DFT results

(101) surface of α-cristobalite SiO2 with 4.9 Q³ silanols per nm², reaction O-AlMe2* + OH → O-AlMe(OH)* + Me (ligand's substitution by a radical; following O-H* + AlMe3 → O-AlMe2* + CH4; the grafted Al is bonded to one O and one OH of the surface), 1.63 nm² surface cell; HSE06-D3(BJ)//r2SCAN+rVV10; lowest unoccupied level of the slab (after the step, with any gaseous product gone, relative to vacuum) -1.29 eV
β-Si3N4(0001) surface with 6.0 NH2/nm² and 6.0 NH/nm², reaction N-H* + SiH3(NMe2) → N-SiH3* + HNMe2 (first ligand exchange), 1.50 nm² surface cell; HSE06-D3(BJ)//r2SCAN+rVV10; lowest unoccupied level of the slab (after the step, with any gaseous product gone, relative to vacuum) -0.81 eV